Simulation summary

cubic Laves phase V2Zr (in the ZrMo2 lattice) was studied in PBE+rVV10L, where its density of states within about 0.2 eV of the Fermi level equals 2.661 states/eV per atom.
WGd3B7 (Cmcm) was studied in PBE+U, where its volume equals 12.3 Å³ per atom.
Within rSCAN, Hf2SrBaO6 (R3m) (in the BaSrTi2O6 lattice) is found to have a mean electron effective mass of 0.44 electron masses.
PbSi7 (Amm2) was studied in PET-OMat-S (machine-learned potential) (remark: without LO-TO splitting), where its highest zone-center phonon frequency equals 478 cm⁻¹.
Within PBEsol, ordered Ge0.5Si0.5O2 (Cmmm) is found to have a calculated band gap of 2.90 eV.
Within r2SCAN+rVV10, NbZrHf2O8 (P-4m2) (remark: doubtful) is found to have a density of states within about 0.4 eV of the Fermi level of 0.259 states/eV per atom.
Within SevenNet-0 (machine-learned potential), Nb2SeC (Imm2) (remark: doubtful: it relaxed to a cell whose proportions differ from the given one's by over 8%) is found to have a volume of 15.2 Å³ per atom.
CdMgSSe (Pmm2) was studied in HSE06@PBE, where its calculated band gap equals 2.56 eV.
Within LDA, ordered PdSi0.25Ge0.75 (Pm) (in the Ni4SiGe3 lattice) is found to have a density of states within about 0.2 eV of the Fermi level of 0.234 states/eV per atom.
PbB2GeO6 (R-3) was studied in PBE, where its hole mass (harmonic mean over directions) equals 1.642 m_e.
Within PET-OMat-S (machine-learned potential), TiAgAl2 (R3m) (remark: without LO-TO splitting) is found to have a highest zone-center phonon frequency of 317 cm⁻¹.
Within PET-OMAD-S (machine-learned potential), ordered Sn0.4Ge0.2Si0.4 (Imm2) (uniaxial strain ∥ [100]: +2.4%) is found to have a volume of 26.1 Å³ per atom.